Simulation summary

1. TaBiCs<sub>4</sub>H<sub>12</sub> (P-3m1): PBE volume 20.2 Å³/atom